[r2SCAN] FeO (iron monoxide) [P-1]: mass density = 6.19 g/cc, energy above the convex hull of competing phases = 179 meV/atom, energy of cohesion = 5.01 eV atom⁻¹, electronic density of states at the Fermi level N(EF) = 0.20 per eV per atom; vs lab value: FeO (Fm-3m): cohesive energy = 933 kJ/mol (internal energy at 298 K, from thermochemical data); FeO (wüstite, Fm-3m): density = 5.7 g/cm³
[HSE06] Br1 Ir1 Se1 [Pmn2_1]: computed Eg^dir = 1.30 eV
[r2SCAN] Sr3Mn2P4 [C2/m]: max. atomic moment = 3.67 μ_B, magnetization = 0.00 T, E(lowest non-FM order) − E(FM) = -385.1 meV per magnetic atom
[r²SCAN+rVV10] Ag3BiS3 [P-1]: mass density = 6.90 g/cc, energy above the convex hull of competing phases = 5 meV/atom, energy of cohesion = 3.27 eV atom⁻¹
[PBE] VF2 (vanadium difluoride) [Pa-3]: ΔHf = -2.42 eV atom⁻¹
[r²SCAN+rVV10] Ba2Ni2GeP [Pnma]: net magnetic moment μ = 0.00 μB/atom
[r2SCAN] Th-Co-Ni compound Th2Co14Ni3 [R-3m]: max. atomic moment = 1.90 μ_B, magnetization = 1.12 T, abs(P(EF)) = 64 %, E(lowest non-FM order) − E(FM) = 101 meV per magnetic atom
[vdW-DF3-opt2] LaSBr (lanthanum sulfobromide) [P2_1/c]: net magnetic moment μ = 0.00 μB/atom
[r²SCAN+D4] Bi1 Br3 Li4 S2 [R-3m]: net magnetic moment μ = 0.00 μB/atom
[r2SCAN] BaSeO4 (barium selenate) [Cmcm]: mass density = 4.23 g/cc, energy above the convex hull of competing phases = 35 meV/atom, energy of cohesion = 4.49 eV atom⁻¹
[HSE06] K2CoF6 [Fm-3m]: V/N = 15.5 A^3/atom
[r²SCAN+rVV10] La2TcFeSi2 [P-4m2]: V/N = 20.9 A^3/atom
[r²SCAN+rVV10] lead cadmium tungsten oxide Pb2CdWO6 [Pmn2_1]: net magnetic moment μ = 0.00 μB/atom
[r²SCAN+D4] I2O5 (iodine(V) oxide) [P2_1]: mass density = 5.10 g/cc, energy above the convex hull of competing phases = 39 meV/atom; vs lab value: I2O5 (P21/c): density = 5.08 g/cm³
[PBE] vanadium osmium aluminum boride V2Os5AlB2 [P4/mbm]: ΔHf = -0.29 eV atom⁻¹
[r2SCAN] ordered Cs0.4Li0.6I [C2/m]: ΔHf = -1.55 eV atom⁻¹